Calculated properties

## Pd3Ag in Pm-3m, -2.25% biaxial strain in the (001) plane
DFT (PBEsol) results
remark: without LO-TO splitting
top zone-centre optical mode: 232 cm⁻¹

## β-BeO, -2% uniaxial strain parallel to [110]
PET-MAD-S 1.6 (machine-learned potential) results
remark: without LO-TO splitting
top zone-centre optical mode: 1000 cm⁻¹
experimental value: unstrained BeO (bromellite, P63mc): highest zone-centre phonon 1097 cm⁻¹ (Raman)

## CaMg₂N₂ in P3̄m1, #164, -2.25% uniaxial strain parallel to [0001]
BLYP results
E(ε) − E(0): 3.413 meV atom⁻¹
stress along the uniaxial loading direction (positive for tension): -3.500 GPa

## MgYZn2 in Fm-3m
DFT (r2SCAN) results
DOS within ~0.2 eV of E_F: 0.324 states/eV per atom
mean magnitude of the group velocity on the Fermi surface: 8.299 10⁵ m/s
intraband plasma frequency ω_p (isotropic average): 5.658 eV
directionally averaged resistivity–mean free path product: 13.55 10⁻¹⁶ Ω m²

## GaAl₂As₂Bi in Cm, #8
mTASK results
direction-averaged hole mass m_h (harmonic mean): 0.291 m_0

## InGaO₃ in Cmc2₁, #36, -0.75% uniaxial strain parallel to [100]
HSE06+D3(BJ) results
remark: without LO-TO splitting
top zone-centre optical mode: 746 cm⁻¹

## InBiO₄ in Cmcm, #63
SevenNet-0 (machine-learned potential) results
mean atomic volume: 15.9 A^3/atom

## Rb₂CuBr₃Cl in Amm2, #38
DFT (r2SCAN) results
remark: not the ground state; doubtful
direction-averaged hole mass m_h (harmonic mean): 1.740 m_0

## CuCoS₂ in P2₁/m, #11
hybrid DFT (HSE06) results
remark: doubtful
formation energy per atom: -0.48 eV per atom

## In₄GaP₃As₂ in R3m, #160, +1.5% uniaxial strain parallel to [112̄0]
DFT (PBEsol) results
E(ε) − E(0): 1.419 meV atom⁻¹
stress along the uniaxial loading direction (positive for tension): 1.198 GPa

## La₂AuAg₃ in Pmm2, #25
DFT (r2SCAN) results
lattice parameter a: 3.715 angstrom
b: 4.778 angstrom
unit-cell edge length c: 8.305 angstrom
calculated density: 8.994 g/cm³
mean nearest-neighbour distance: 2.929 angstrom
minimum first-shell coordination distance d_min of La: 3.273 angstrom

## Ga2Se2Te in I41md, -1% uniaxial strain along [001]
DFT (PBEsol) results
softest optical mode frequency at q = 0 (negative if unstable): 39.01 cm⁻¹
lattice thermal conductivity at 300 K, averaged over x, y and z: 1.645 W m-1 K-1
in-plane (⊥ c) lattice thermal conductivity at 300 K: 1.690 W m-1 K-1
c-axis lattice thermal conductivity at 300 K: 1.553 W m-1 K-1
average lattice thermal conductivity of the isotopically pure crystal at 300 K: 1.661 W m-1 K-1

## paramontroseite VO₂, applied [001]–[100] shear of +1.8%
HISS results
remark: doubtful
calculated E_g: 2.35 eV
experimental value: unstrained VO2 (monoclinic M1, P21/c): band gap 0.7 eV (approximate, insulating phase below 68 C)

## KSrBi in F4̄3m, #216
vdW-DF2 results
formation energy per atom: -0.76 eV per atom

## ZnGaAlSe₃Te in P1, #1
DFT (r2SCAN) results
lattice parameter a: 5.686 angstrom
b: 5.711 angstrom
unit-cell edge length c: 6.802 angstrom
calculated density: 4.818 g/cm³
mean nearest-neighbour distance: 2.450 angstrom

## Sn2TiSe4Te2 in C2/m
HSE06+D3(BJ) results
calculated E_g: 0.00 eV